{"compound": "SnHfO3", "space_group": "R3m", "method": "mBEEF", "remark": "doubtful: it includes the strain energy of another functional's geometry", "heat of formation [eV per atom]": -2.72}